cubic TiN in Fm-3m, suspended 0.63 nm diameter [111]-oriented nanowire, 24 atoms/cell, cell formula Ti₁₂N₁₂, 300 K, I ∥ wire axis, site-projected within atomic spheres / DFT (r2SCAN) (remark: magnetic here, unlike the bulk, perhaps spuriously) / share of the ballistic conductance (on the undercoordinated atoms) 77.0 %
a shorted capacitor of wurtzite Zn0.67Mg0.33O (0001) between Ta-ended TaN(111) electrodes, 8 cation planes thick, ordered alloy with zigzag chains of the rarer cation, rock-salt TaN strained to fit the film, single domain, planes counted from the interface that the polarization points away from / r2SCAN+rVV10 (remark: not checked against measurements; an interface reacted) / density of states at the Fermi level in cation plane 7 0.024 per eV per cation / density of states at the Fermi level in cation plane 8 0.041 per eV per cation